First-principles data

3C-SiC [F-43m], C on Si's site, in its lowest form at each charge | r2SCAN (remark: not checked against measurements) | V_rel (q = 0) -9.7 Å^3 | formation energy sensitivity to equibiaxial tensile strain in the (001) plane for the defect with charge 0, ∂E_form/∂ε 185 meV/% | slope of defect formation energy vs. axial tensile strain, uniaxial stress in the [110] direction, q = 0 98 meV/%
m-hafnium dioxide, Fᵢ, in the lowest-energy configuration along its migration path | r2SCAN (remark: not checked against measurements) | relaxation volume of the defect with charge -1, electron chemical potential at the VBM 4.2 Å^3 | V_rel (q = -1, EF = CBM) 3.3 Å^3
diamond cubic silicon, Cᵢ-Oᵢ associate, lowest formation energy configuration for each q | r2SCAN | V_rel (q = 0) 15.3 Å^3 | lowest (most negative or least positive) strain derivative of the formation energy among defect orientations, (001) biaxial tension, q = 0 -216 meV/% | (dE_f/dε_∥)_max over orientations, (001) biaxial strain, tension positive, q = 0 81 meV/% | dE_f/dε for uniaxial stress ∥ [110] (ε > 0 in tension, q = 0, min. over orientations) -160 meV/% | strain derivative of the defect formation energy for uniaxial stress along [110] (tensile strain positive), charge state 0, maximum over defect orientations 63 meV/%
rutile germanium oxide, Bᵢ, in the lowest-energy configuration along its migration path | PBEsol (remark: not checked against measurements) | relaxation volume of the defect with charge +3, electron chemical potential at the VBM 9.5 Å^3 | V_rel (q = +3, EF = CBM) 34.2 Å^3
IGZO [No. 10], Ga_Zn-N_O associate, chemically ordered cations, lowest-energy relaxed structure in each charge state | DD-r²SCAN (remark: not checked against measurements) | V_rel (q = 0) -0.7 Å^3 | formation energy sensitivity to equibiaxial tensile strain in the (001) plane for the defect with charge 0, ∂E_form/∂ε 40 meV/% | slope of defect formation energy vs. axial tensile strain, uniaxial stress in the [100] direction, q = 0 14 meV/%
C54 titanium disilicide, Al_Ti-V_Ti associate, in the lowest-energy configuration along its migration path | PBEsol (remark: a rival form or path lies close; not checked against measurements) | defect relaxation volume -2.0 Å^3
wurtzite gallium(III) nitride [No. 186], B_Ga-B_Ga associate, lowest formation energy configuration for each q | DD-r²SCAN (remark: not checked against measurements) | relaxation volume of the defect with charge +1, electron chemical potential at the VBM -18.5 Å^3 | V_rel (q = +1, EF = CBM) -12.4 Å^3 | slope of defect formation energy vs. (001) biaxial tensile strain, charge state +1, Fermi level at VBM 280 meV/% | lowest slope of formation energy vs. tensile strain among defect orientations, uniaxial stress along [100], charge +1, Fermi level at the valence band maximum 29 meV/% | strain coefficient of the formation energy (tension positive) for uniaxial loading along [100] with free lateral relaxation, most positive over orientations, charge +1, Fermi level at EV 167 meV/%
diamond-cubic germanium [No. 227], Ru_Ge, lowest formation energy configuration for each q | DD-r²SCAN | relaxation volume of the defect with charge -1, electron chemical potential at the VBM -2.3 Å^3 | V_rel (q = -1, EF = CBM) -10.0 Å^3 | biaxial strain coefficient of the defect formation energy ((001) plane, tensile positive), lowest value over all orientations, charge state -1, Fermi energy at the valence-band edge -18 meV/% | largest (most positive) strain derivative of the formation energy among defect orientations, (001) biaxial tension, charge state -1, Fermi level at the valence band maximum 30 meV/% | lowest slope of formation energy vs. tensile strain among defect orientations, uniaxial stress along [110], charge -1, Fermi level at the valence band maximum -45 meV/% | strain coefficient of the formation energy (tension positive) for uniaxial loading along [110] with free lateral relaxation, most positive over orientations, charge -1, Fermi level at EV 27 meV/%
rock salt magnesia, Cuᵢ, in the lowest-energy configuration along its migration path | r2SCAN (remark: not checked against measurements) | relaxation volume of the defect with charge +1, electron chemical potential at the VBM 20.8 Å^3 | V_rel (q = +1, EF = CBM) 30.6 Å^3
hexagonal close-packed ruthenium metal, Ta_Ru | r2SCAN (remark: the same calculation in PBEsol missed its lab check) | defect relaxation volume 4.1 Å^3 | rate of change of formation energy with (001) in-plane biaxial tensile strain -102 meV/% | ∂E_form/∂ε for [100] uniaxial loading with free lateral relaxation, tensile strain positive -38 meV/%
wurtzite AlN [P63mc], Hg on Al's site, in its lowest form at each charge | r2SCAN (remark: not checked against measurements) | relaxation volume of the defect with charge +1, electron chemical potential at the VBM 11.3 Å^3 | V_rel (q = +1, EF = CBM) 18.0 Å^3 | slope of defect formation energy vs. (001) biaxial tensile strain, charge state +1, Fermi level at VBM -135 meV/% | lowest slope of formation energy vs. tensile strain among defect orientations, uniaxial stress along [100], charge +1, Fermi level at the valence band maximum -93 meV/% | strain coefficient of the formation energy (tension positive) for uniaxial loading along [100] with free lateral relaxation, most positive over orientations, charge +1, Fermi level at EV -26 meV/%
copper dialuminide [No. 140], Al_Cu | r2SCAN | Ω_rel (supercell size: 192 sites) 8.2 Å^3 | shortest defect–Cu distance 2.37 Å | Bader charge on the Al point-defect atom 0.21 e